crystal, symmetry, case, functional, remark, result
Ca7Ni4Sn13, P4/m, cell and coordinates from the r²SCAN meta-GGA, HSE06, -, "specific Sharvin conductance, (001) plane 0.364 ×10¹⁵ S/m²; specific Sharvin conductance, (100) plane 0.185 ×10¹⁵ S/m²; specific Sharvin conductance, (110) plane 0.184 ×10¹⁵ S/m²; specific Sharvin conductance, (101) plane 0.350 ×10¹⁵ S/m²; specific Sharvin conductance, (111) plane 0.337 ×10¹⁵ S/m²"
Au2Sc, I4/mmm, cell and coordinates from the r²SCAN meta-GGA, r²SCAN, -, "specific Sharvin conductance, (001) plane 0.415 ×10¹⁵ S/m²; specific Sharvin conductance, (100) plane 0.446 ×10¹⁵ S/m²; specific Sharvin conductance, (110) plane 0.487 ×10¹⁵ S/m²; specific Sharvin conductance, (101) plane 0.458 ×10¹⁵ S/m²; specific Sharvin conductance, (111) plane 0.479 ×10¹⁵ S/m²"
YRh3, P63/mmc, r2SCAN structure, r²SCAN, -, "specific Sharvin conductance, (0001) plane 0.462 ×10¹⁵ S/m²; specific Sharvin conductance, (10-10) plane 0.588 ×10¹⁵ S/m²; specific Sharvin conductance, (11-20) plane 0.612 ×10¹⁵ S/m²; specific Sharvin conductance, (10-11) plane 0.589 ×10¹⁵ S/m²"
Zr9Pt11, I4/m, r2SCAN structure, r²SCAN, -, "specific Sharvin conductance, (001) plane 0.365 ×10¹⁵ S/m²; specific Sharvin conductance, (100) plane 0.308 ×10¹⁵ S/m²; specific Sharvin conductance, (110) plane 0.302 ×10¹⁵ S/m²; specific Sharvin conductance, (101) plane 0.347 ×10¹⁵ S/m²; specific Sharvin conductance, (111) plane 0.337 ×10¹⁵ S/m²"
RhTaTe4, Pmn2_1, r2SCAN-optimized geometry with lattice parameters a < b < c, r²SCAN, "without dispersion, so weakly bound layers or chains may lie too far apart; its Fermi surface is small, so slight doping could change this greatly", "specific Sharvin conductance, (111) plane 0.0584 ×10¹⁵ S/m²"
tantalum nickel sulfide, Cmcm, r2SCAN-optimized geometry with lattice parameters a < b < c, PBEsol, "without dispersion, so weakly bound layers or chains may lie too far apart; it has a gap, or nearly one, in some functional, so may be no metal", "specific Sharvin conductance, (001) plane 0.0297 ×10¹⁵ S/m²; specific Sharvin conductance, (100) plane 0.0893 ×10¹⁵ S/m²; specific Sharvin conductance, (010) plane 0.0110 ×10¹⁵ S/m²; specific Sharvin conductance, (110) plane 0.0864 ×10¹⁵ S/m²; specific Sharvin conductance, (101) plane 0.0875 ×10¹⁵ S/m²; specific Sharvin conductance, (011) plane 0.0221 ×10¹⁵ S/m²"
Al2ILa2, P6_3/mmc, cell and coordinates from the r²SCAN meta-GGA, r²SCAN, "without dispersion, so weakly bound layers or chains may lie too far apart", "specific Sharvin conductance, (0001) plane 0.0905 ×10¹⁵ S/m²; specific Sharvin conductance, (10-10) plane 0.297 ×10¹⁵ S/m²; specific Sharvin conductance, (11-20) plane 0.303 ×10¹⁵ S/m²; specific Sharvin conductance, (10-11) plane 0.291 ×10¹⁵ S/m²"
CaCuIn2, Cmcm, "structure optimized with r2SCAN, axes chosen so that b > c > a", LAK, -, "specific Sharvin conductance, (001) plane 0.347 ×10¹⁵ S/m²; specific Sharvin conductance, (100) plane 0.423 ×10¹⁵ S/m²; specific Sharvin conductance, (010) plane 0.329 ×10¹⁵ S/m²; specific Sharvin conductance, (110) plane 0.424 ×10¹⁵ S/m²; specific Sharvin conductance, (101) plane 0.412 ×10¹⁵ S/m²; specific Sharvin conductance, (011) plane 0.360 ×10¹⁵ S/m²"
La3N6Nb2, I4/mmm, cell and coordinates from the r²SCAN meta-GGA, r2SCAN + spin-orbit coupling, -, "specific Sharvin conductance, (001) plane 0.0354 ×10¹⁵ S/m²; specific Sharvin conductance, (100) plane 0.247 ×10¹⁵ S/m²; specific Sharvin conductance, (110) plane 0.264 ×10¹⁵ S/m²; specific Sharvin conductance, (101) plane 0.243 ×10¹⁵ S/m²; specific Sharvin conductance, (111) plane 0.262 ×10¹⁵ S/m²"
Ba2Cu3P4, Ibam, "r2SCAN structure, axes c < a < b", LAK, -, "specific Sharvin conductance, (111) plane 0.263 ×10¹⁵ S/m²"
LuPPt, P-6m2, cell and coordinates from the r²SCAN meta-GGA, r²SCAN, the lattice has imaginary phonons at 295 K in one or more functionals, "specific Sharvin conductance, (0001) plane 0.460 ×10¹⁵ S/m²; specific Sharvin conductance, (10-10) plane 0.412 ×10¹⁵ S/m²; specific Sharvin conductance, (11-20) plane 0.410 ×10¹⁵ S/m²; specific Sharvin conductance, (10-11) plane 0.484 ×10¹⁵ S/m²"
B2CaIr2, Fddd, r2SCAN-optimized geometry with lattice parameters a < b < c, HSE06, -, "specific Sharvin conductance, (111) plane 0.145 ×10¹⁵ S/m²"